Simulation summary

Formula, Case, Method, Remark, Migration energy within the (0 0 1) plane [eV]
wurtzite GaN, "Zr_i migration, 4+ charge state", RPA+ on r²SCAN's orbitals, "In r2SCAN a form with the displaced host atom further from the guest, or the host further rearranged, lies up to 0.2 eV below the lowest compact form; this method missed its lab check", 1.54